Zn3Se2Te (space group C222, #21) / DFT (PBEsol) / Debye temperature from elastic wave velocities 272.0 K
LaNiB2 (space group Amm2, #38) / PET-OMat-S (machine-learned potential) / Debye temperature from elastic wave velocities 354.7 K
BaCa4Bi2O2 (space group Pmm2, #25) / MACE-MPA-0 (machine-learned potential) / Debye temperature from elastic wave velocities 229.0 K
Hg3SSe2 (space group Cc, #9) / Stillinger-Weber (force field) / Debye temperature from elastic wave velocities 176.9 K
beta-TaNO (space group P21/c) / DFT (PBEsol) / Debye temperature from elastic wave velocities 535.8 K
NaFe2IO6 (space group R3, #146) / DFT (PBEsol) / Debye temperature from elastic wave velocities 328.2 K
Sc2PC (space group R-3m) / hybrid DFT (HSE06) / Debye temperature from elastic wave velocities 570.8 K
ordered Rb0.5K1.5S (space group P-4m2, #115) / DFT (PBEsol) / Debye temperature from elastic wave velocities 211.6 K
Sr5MgSe4S2 (space group C2/m, #12) / PET-MAD-S 1.6 (machine-learned potential) / Debye temperature from elastic wave velocities 299.7 K
ZrCdGa2 (space group P4/mmm, #123) / hybrid DFT (HSE06) / Debye temperature from elastic wave velocities 336.1 K
TiAgZnCd (space group P4mm, #99) / DFT (PBEsol) / Debye temperature from elastic wave velocities 296.6 K
MgGeSb2O8 (space group C2/m, #12) / DFT (PBEsol) / Debye temperature from elastic wave velocities 356.7 K
SrIn2P2 (space group R-3m) / DFT (r2SCAN) / Debye temperature from elastic wave velocities 310.2 K
Mg2HgZn3Se6 (space group P3m1, #156) / DFT (PBEsol) / Debye temperature from elastic wave velocities 223.3 K
ordered HgS0.75Te0.25 (space group Pmn21, #31) / DFT (PBEsol) / Debye temperature from elastic wave velocities 151.2 K
CuBiTiS4 (space group Imma, #74) / DFT (PBEsol) / Debye temperature from elastic wave velocities 313.6 K
Zr2PdSi2 (space group Immm) / hybrid DFT (HSE06) / Debye temperature from elastic wave velocities 498.6 K
ordered Sr0.5Ca0.5IrFeSi2 (space group C222, #21) / DFT (PBEsol) / Debye temperature from elastic wave velocities 419.9 K
CrCu5 (space group Cmmm, #65) / PET-OMat-S (machine-learned potential) / Debye temperature from elastic wave velocities 351.5 K
NaIrS2 (space group R3m, #160) / DFT (PBEsol) / Debye temperature from elastic wave velocities 267.2 K
Zr3AgAu5Al3 (space group Imm2) / DFT (PBEsol) / Debye temperature from elastic wave velocities 189.3 K
Ti2VRh (space group P4/mmm, #123) / hybrid DFT (HSE06) / Debye temperature from elastic wave velocities 454.6 K
ordered AlP0.25As0.75 (space group Pmm2, #25) / PET-MAD-S 1.6 (machine-learned potential) / Debye temperature from elastic wave velocities 413.0 K
La3TlZn2 (space group P-3m1, #164) / PET-OMat-S (machine-learned potential) / Debye temperature from elastic wave velocities 166.7 K